DFT results

formula; symmetry; case; functional; remark; result
RhSi; Pnma; randomly distributed O interstitials, concentration of 6.0 per 100 host sites; PBEsol; many defects may have changed form on relaxing; "density 7.79 g cm⁻³; relative volume difference from the pristine crystal with the same number of sites (uncertain by 0.5 percentage points or more) 4.8 %"
O vacancy holding two H in amorphous In-Ga-Zn oxide (In:Ga:Zn = 3:1:2); -; site mean; HSE06 (relaxed in HSE06); "a learned potential made the glass; not checked against measurements"; "reaction energy per H for filling the vacancy from H2 gas (negative = favorable), charge state 0 when empty and 0 when filled, Fermi level at the CBM 0.33 eV; reaction energy per H for filling the vacancy from H2 gas (negative = favorable), charge state +2 when empty and 0 when filled, Fermi level at the CBM 0.31 eV"
β-Ga2O3 (C2/m) with Sb on 8.33% of the Ga sites (3.2×10²¹ cm⁻³); -; periodic array of neutral dopants, site beside 6 O, at the undoped r2SCAN lattice, site symmetry m, no spin-orbit coupling; TASK on r2SCAN geometries; "not checked against measurements; one dopant per cell can't show mixed charge states"; free-carrier-to-dopant ratio n_free/N_dop (carriers in host bands) 0.00
a free-standing (011) film of 8 cation layers cut from polar orthorhombic (Pca21) ZrO2; -; polar axis c, with 1 × (F⁻ added on the positive face and H⁺ added on the negative face) per 38 Å² cell; one-shot HSE06 on r2SCAN+rVV10 orbitals and geometries; not checked against measurements; "surface energy γ (mean of both faces, relative to the crystal and free HF at 0 K) 0.92 J m-2; relative energy (references: bulk monoclinic P21/c and free HF, 0 K) 334.0 meV per cation; relative energy of the parent bulk polymorph, referenced to bulk monoclinic P21/c 62.4 meV per cation"
rearranged form of fluorinated rutile TiO2(110), with terminal F and bridging F, after replacing 1.7 O per nm² by 2 F each; -; removal of one surface atom as TiF4(g), A = 1.15 nm² per surface cell; r2SCAN+rVV10; "not checked against measurements; a rebuilt layer, which a real surface needn't reach; an upper bound; sensitive to the slab's thickness"; minimum removal energy over the sites sampled, any ligands coming from the surface 2.72 eV
gaseous GeEtCl2; -; name: dichloro(ethyl)germanium; binary-encounter-Bethe (BEB) theory on Hartree-Fock orbitals with an ωB97M-V threshold; not checked against measurements; "total ionization cross section at an incident electron energy of 70 eV 14.7 Å²; total ionization cross section at an incident electron energy of 100 eV 14.1 Å²; total ionization cross section at an incident electron energy of 200 eV 10.9 Å²; total ionization cross section at an incident electron energy of 500 eV 6.21 Å²; total ionization cross section at an incident electron energy of 1000 eV 3.73 Å²"
clean (110) surface of molybdenum in comparison with amorphous SiO2 bearing 4.1 OH per square nanometer; -; initial uptake of tricarbonyl(trimethylenemethane)ruthenium with no inhibitor, 10 Pa precursor partial pressure; transition-state theory on rev-vdW-DF2//r2SCAN+rVV10 (no better than guessing on published processes); "this method missed its lab check on sticking probabilities; first steps on ideal surfaces, not a film's selectivity; one patch of a glass that a learned potential made; the limits are for a further step that takes 1 s or no time; the reference surface relaxed to a lower form; the slab has a lower form; this approach missed its lab check on selectivity; uptake on Mo(110) may be too high"; "lower limit of log10 of the uptake-rate ratio Mo(110)/SiO2 at 250 °C 7.9; lower limit of log10 of the uptake-rate ratio Mo(110)/SiO2 at 350 °C 7.5; upper bound for the uptake rate on Mo(110) relative to that on SiO2, as log10, at 250 °C 10.3; upper bound for the uptake rate on Mo(110) relative to that on SiO2, as log10, at 350 °C 11.6"
Cl⁻ production by DEA to gas-phase SbOCl3 with SbOCl2 as the neutral fragment; -; -; r2SCAN-D4//ωB97X-D3(BJ); not checked against measurements; reaction threshold energy from thermochemistry at 0 K -0.94 eV
α-Al2O3; -; substitutional Ca impurity at the Al site, μ_tot(q = +2) = 3 μB, μ_tot(q = +1) = 2 μB; HSE06; "the spin is unsure; the carrier changes its orbital on the way; such barriers missed their lab check, and real ones can be far lower"; classical hole capture barrier at charge +1 from the configuration coordinate diagram 0.21 eV
α-quartz SiO2; P3_221; substitutional Ir impurity at the Si site, 0 charge state, S = 3/2, symmetry close to C1; DD-PBE0 on HSE06 geometries; -; "N↑ − N↓ summed over all Ir atoms 2.01 electrons; N↑ − N↓ summed over all O atoms 0.96 electrons; N↑ − N↓ summed over all Si atoms 0.03 electrons"
Nb; Im-3m; pure shear stress on the (123) plane in the [11-1] direction; RPBE; not checked against measurements; engineering shear strain at peak shear stress 24.5 %
O_i in amorphous InGaZnO4 with a low mass density of 4.75 g/cm³; -; peroxide site, bond lengths at q = 0: O(1)–Ga 1.90 Å, O(1)–Ga 1.95 Å, O(2)–Zn 2.07 Å, O(2)–In 2.33 Å; HSE06; "a learned potential made the glass; not checked against measurements, and a related check on crystals missed; a single hole may be bound too weakly; one site in one model"; correlation energy U including structural relaxation -0.36 eV
the reaction cyclo[C(CH2)CHCHCHCH]* → cyclo[C(CH2)CCHCHCH]* + H* on Sc/Si-terminated ScSi(010) (axes c < a < b); -; -; harmonic transition-state theory on optB88-vdW//rev-vdW-DF2; the same calculation in rev-vdW-DF2 missed its lab check on barriers; "base-10 logarithm of the forward reaction rate constant in s⁻¹ at 200 °C -2.8; base-10 logarithm of the forward reaction rate constant in s⁻¹ at 300 °C -0.1; base-10 logarithm of the forward reaction rate constant in s⁻¹ at 400 °C 1.9; log10 of the backward rate constant in site⁻¹ s⁻¹ at 300 °C and unit coverages 3.3; log10 of the reactive uptake coefficient per gas-surface collision at T = 300 °C 0.0"
uncovered monoclinic HfO2 (-111); -; "etch step *Hf + *OH + HBr(g) → *Hf-Br + H2O(g) (HBr turning OH into H2O; once the site has reacted with 1 HBr), A = 1.31 nm² per surface cell"; transition-state theory on RPBE//r2SCAN+rVV10; "not checked against measurements; the products lie above the transition state"; log10 of the rate per vacant site in s⁻¹ for barrier crossing from the gas phase, 1 Torr and 600 °C 1.2
reaction Rh(CH3C(O)CHC(CH2)O)(cod)* → Rh(cod)* + CH3C(O)CHC(CH2)O* on Rh(111); -; cod: 1,5-cyclooctadiene; RPBE//rev-vdW-DF2; this method puts whole depositions too far uphill; reaction energy with each species adsorbed separately -0.46 eV
organosilicate glass (SiCOH) with 25% of the bridging O atoms replaced by CH2 (Si32C16O48H32 supercell); -; one H2O molecule, at one cell's limiting aperture, a ring window of 7 Si and 7 O atoms, centered 2.32 Å from the closest atom of the undeformed glass, nearest contact H–O 1.78 Å; r2SCAN+rVV10; the glass is a bond-switching model; "hop distance over the barrier 5.0 Å; net displacement of the most displaced host atom in the barrier-crossing event 0.1 Å; energy barrier for that single jump from its higher-energy side at coarser settings 0.23 eV; E_m of that single hop from its lower-energy site (coarser settings) 0.44 eV"
AlBr2I adsorbed on the Al/Sc-terminated Al3Sc(111) surface; -; -; optB88-vdW//rev-vdW-DF2; "the same calculation in rev-vdW-DF2 missed its lab check; some starts fell apart, so it may be short-lived"; "adsorption energy E_ads (negative = bound) -2.29 eV; energy of formation from Al(s), HBr(g), HI(g) and H2(g) -5.45 eV"
gaseous ZrMeF; -; name: fluoro(methyl)zirconium; r2SCAN-D4//ωB97X-D3(BJ); "the singlet is spin-contaminated, so the true gap may differ much; a ground state's spin is unsure"; ΔE(triplet → singlet) excluding zero-point energy 0.09 eV
TaSi2; P6_222; Ta_Si-V_Si pair; RPBE + transition-state theory with r2SCAN vibrations; the same calculation in r2SCAN missed its lab check on diffusion in compounds; log10 D_d ∥ c (defect diffusivity in cm²/s, T = 300 °C) -16.1
amorphous Si3N4 with 4.3 NH2 and 4.3 NH per nm²; -; "reaction N-H* + HfI4 → N-HfI3* + HI at a full inhibitor layer of acetylacetone (enol) (bound by Hacac + NH2* → C5H7O2* + NH3; 3.4 per nm²), less one molecule per cell,, 1.16 nm² cell, gas at 10 Pa"; transition-state theory on ωB97M-V//r2SCAN+rVV10; "not checked against measurements; from a constrained structure, not a true saddle; its edge-sharing tetrahedra may be unusually reactive; one patch of a glass that a learned potential made; the slab has a lower form; with estimated vibrations"; decadic logarithm of the rate coefficient in s⁻¹ for reaction out of the adsorbed state at 250 °C -15.6
*CH3C(C)CHC → *CH2C(C)CHC + *H over Ru(0001); -; -; optB88-vdW//rev-vdW-DF2; not checked against measurements; reaction energy with each species adsorbed separately 0.01 eV
SiH3(NMe2) adsorbed on bare wurtzite ZnO(10-10); -; coverage 0.75 per nm², reacted: split into SiC2H8N (on O and Zn) and H (on Zn), 1 Si-H bond opened; ωB97M-V//r2SCAN+rVV10; "not checked against measurements; other products may be lower"; reactive adsorption energy E_ads vs. gas-phase adsorbate (more negative = stronger binding) -2.81 eV
gaseous Ge(OEt)4; -; name: tetraethoxygermane; binary-encounter-Bethe (BEB) theory on Hartree-Fock orbitals with an ωB97M-V threshold; not checked against measurements; "total ionization cross section at an incident electron energy of 10 eV 0.00105 Å²; total ionization cross section at an incident electron energy of 12 eV 0.582 Å²; total ionization cross section at an incident electron energy of 15 eV 2.46 Å²; total ionization cross section at an incident electron energy of 20 eV 8.26 Å²; total ionization cross section at an incident electron energy of 30 eV 18.0 Å²; total ionization cross section at an incident electron energy of 50 eV 27.0 Å²"
the aqueous cleavage of the Al-O bond of Al(OH)F(H2O)-OAl(OH)2(H2O) (a cluster model of Al2O3) by HCl; -; 3 further explicit waters, etchant at 1 mol/L, its parts already together, a path on which the metal first binds the new group; ωB97M-V/SMD//B3LYP-D4; "this method missed its lab check; the metal has fewer neighbors than in many solids, so may react far more easily than its film; the metal may hold too few waters; ωB97M-V's barriers on metals are below measured ones; forms with a further bridge, which can be much lower, were left out"; "contribution of the gas-phase electronic energy to Δ‡G at T = 25 °C 67.5 kJ/mol; implicit solvation term in ΔG‡ (25 °C) 6.0 kJ/mol; ΔZPE‡ at 25 °C -0.7 kJ/mol; ΔH_therm contribution to ΔG‡(25 °C) -2.0 kJ/mol; entropic barrier −TΔS‡ at 25 °C 3.3 kJ/mol"
N-decorated O vacancy near the interface of amorphous Al2O3 on amorphous InGa3Zn2O8; -; 0.7 angstroms inside the Al2O3 (amorphous) from interface 1; HISS; "one site in one model; includes a wider rearrangement of the stack; not checked against measurements"; binding energy E_b referenced to an isolated N atom, positive for a bound state, with the defect charge unchanged at +1 4.75 eV
monoclinic (P21/c) Hf0.5Zr0.5O2 with Y on 12.5% of the cation sites and Nb on 12.5% of the cation sites; -; stress-free, one quasi-random Hf12Zr12Y4Nb4O64 cell; r2SCAN+rVV10; -; "mean Bader charge on Y atoms 2.23 e; mean Bader charge on Hf atoms 2.72 e; mean Bader charge on Zr atoms 2.68 e; mean Bader charge on Nb atoms 2.88 e; mean Bader charge on O atoms -1.33 e"
reaction [SnF(H2O)3]⁺(aq) ⇌ [SnF(OH)(H2O)2](aq) + H⁺(aq); -; -; DLPNO-CCSD(T)/CBS//B3LYP-D4 plus ωB97M-V/SMD solvation with no outer waters and a literature proton hydration energy; "the same calculation in ωB97M-V/SMD missed its lab check; the method's mean absolute error on like measurements is 4.4 log units"; pK_a at 25 °C 3.0
non-crystalline In–Ga–Zn oxide with [In]:[Ga]:[Zn] = 1:4:1; -; O atom (bonded to 1 In, 1 Ga and 2 Zn at 1.86 to 2.20 Å), quenched, defect-free, sample ID 2; r²SCAN; "such values missed their lab check; a learned potential made the glass"; "¹⁷O NMR quadrupolar coupling parameter C_Q -3.05 MHz; asymmetry parameter η of the electric field gradient tensor 0.39"
SrIn4; I4/mmm; -; r²SCAN; -; "length of lattice vector a 4.912 Å; lattice constant c 12.114 Å"
free pair of neutral chlorine and iron atoms; -; lowest-energy electronic solution found, interaction potential in units of the bare nucleus–nucleus Coulomb energy; scalar-relativistic r2SCAN; not checked against measurements; "V(r)/[Z₁Z₂e²/(4πε₀r)] at a separation of 0.2 Å 0.265; V(r)/[Z₁Z₂e²/(4πε₀r)] at a separation of 0.25 Å 0.209; V(r)/[Z₁Z₂e²/(4πε₀r)] at a separation of 0.3 Å 0.164; V(r)/[Z₁Z₂e²/(4πε₀r)] at a separation of 0.35 Å 0.129; V(r)/[Z₁Z₂e²/(4πε₀r)] at a separation of 0.4 Å 0.103; V(r)/[Z₁Z₂e²/(4πε₀r)] at a separation of 0.45 Å 0.0825"
near-interface oxygen vacancy in a-HfO2/a-In2O3; -; 6.5 Å into the amorphous In2O3 from interface 2, total charge 0, reaction: the O vacancy + H2 → 2 H on its cations; r²SCAN; "one path at one site in one model; not checked against measurements"; "ΔE_IS vs. neutral site + H2(g) 1.00 eV; TS energy referenced to the separated reactants, neutral site and gas-phase H2 1.47 eV; formation energy of the final state from the neutral site and gas-phase H2 0.70 eV"
gaseous Ir(acac); -; name: (acetylacetonato)iridium; PBE0-D3(BJ)//ωB97X-D3(BJ); "not checked against measurements; a ground state's spin is unsure; not a one-electron transition, so may not be a spectrum's first strong band"; vertical detachment energy of the anion 1.36 eV